When SiH4 adsorbed on NH2/NH-terminated amorphous Si3N4 (4.3 NH2/nm², 4.3 NH/nm²) (1.16 nm² cell) is calculated with optB88-vdW//r²SCAN+rVV10 (remark: not checked against measurements; one patch of a glass that a learned potential made; the slab has a lower form), the molecular adsorption energy (negative if bound) is -0.44 eV.

When tricarbonyl(trimethylenemethane)ruthenium adsorbed on amorphous Al2O3 with 7.2 F per nm² (1.11 nm² cell) is calculated with rev-vdW-DF2//r²SCAN+rVV10 (remark: not checked against measurements; one patch of a glass that a learned potential made; the slab has a lower form), the molecular adsorption energy (negative if bound) is -0.97 eV.